At the r2SCAN level, the (110) facet of zinc-blende GaAs (space group F-43m) (16.3 Å slab) shows an electron affinity of 4.06 eV. Experiment gives the (110) surface of GaAs (F-43m) an electron affinity of 4.07 eV (single crystal, (110) face, photoelectric threshold minus gap).